Simulation summary

- AlAsInSb in Pmm2, #25: PBE+D4 shear modulus (VRH average) 27.39 GPa, Hill Young's modulus EH 70.28 GPa
- O6Pb2SnTi in P4mm, #99, -3.6% uniaxial strain along [001]: DFT-LDA me* 0.47 mₑ
- Ag5Cu2In3 in Pm, #6, at 6 GPa: PET-MAD-S 1.6 (machine-learned potential) cell volume per atom 17.2 Å³/atom
- GaAsP2, sheet: GGA-PBEsol theoretical smallest direct gap 0.320 eV